## P(NMe2)3 adsorbed on bare Cu(111), coverage 1.14 per nm², intact
r2SCAN+rVV10 results
remark: this method missed its lab check
electronic adsorption energy ΔE_ads, exothermic negative: -1.73 eV

## titanium(IV) carbide [Fm-3m], slip by 1/2[110] on (001)
PBEsol on r2SCAN geometries results
remark: not checked against measurements
γ_us (normal relaxation only): 3172 mJ/m²

## rutile TiO2 supercell (8 formula units) with 1 S substituting for O, stress-free, space group Cm, the ideal rutile cell's axes a ≤ b
r2SCAN+rVV10 results
remark: this method missed its lab check; the cell is polar, so this may be a frozen ferroelectric's response; undoped rutile TiO2 comes out much too soft
soft-mode frequency ω_s in the a direction: 92 1/cm
soft TO mode frequency for E ∥ b: 76 1/cm
polar soft-mode frequency ω_SM along c: 118 1/cm
soft-mode fraction of the ionic dielectric constant along a: 0.21
fraction of the b-axis ionic permittivity due to the soft mode: 0.11
fractional soft-mode contribution to ε_ion along c: 0.14

## the aqueous oxidation of the Ge-Si bond of GeF3-SiH3 (a cluster model of SiGe) by HO2⁻, 3 further explicit waters, etchant at 1 mol/L, multistep oxidation
PBE0-D3(BJ)/SMD//B3LYP-D4 results
remark: this method missed its lab check; ωB97M-V's barriers for Ge and SiGe are far above those from measured etch rates
Δ‡G at 25 °C (greatest increase from the reactants or any preceding local minimum): 56.2 kJ mol⁻¹
common logarithm of the transition-state theory (TST) rate per bond per second in 1 molar etchant at 25 °C: 2.9